DFT results

AbA AbA-stacked WSe$_2$ bilayer at 0° twist, strain: -4% biaxial, stacking order: bottom → top, anions: uppercase / optB86b-vdW (remark: not checked against measurements; sensitive to the choice of valence shells) / total energy minus that of the AbA BcB stacking sequence 60.66 meV per unit cell / vertical distance between the nearest atomic planes of adjacent layers 3.800 angstrom
MoSSe monolayer stacked on a WSe$_2$ monolayer in the AbA CaC configuration with its Se-Mo-S planes running upward, stacking listed bottom to top, anions in uppercase, layers strained to a common in-plane lattice constant / optB86b-vdW (remark: not checked against measurements; sensitive to the choice of valence shells) / total energy minus that of the AbA BcB stacking sequence 0.38 meV per unit cell / vertical distance between the nearest atomic planes of adjacent layers 3.210 angstrom